According to SevenNet-l3i5 (machine-learned potential), ordered Sc4CNSe1.5S0.5 [No. 12] (biaxially strained by -3% in the (001) plane) has a strain energy of 20.56 meV/atom and a ⟨σ∥⟩ (tension positive) of -7.265 GPa.
At the PBEsol level, AsInO3 [No. 62] (remark: without LO-TO splitting) shows a highest Γ-point phonon frequency of 680 cm^-1.
At the PBEsol level, CuInSe2 [Cmmm] (P2/m order with 67% unlike pairs) (remark: doubtful) shows an energy relative to the R-3m ordering of 32.06 meV/atom.
According to PBEsol, Lu2Co2O3Se2 [No. 139] (remark: not the ground state; without LO-TO splitting) has a highest Γ-point phonon frequency of 560 cm^-1.